Q: What does HISS give for triclinic CuGeF6 (space group P-1, No. 2)?
A: The volume is 12.4 Å3/atom.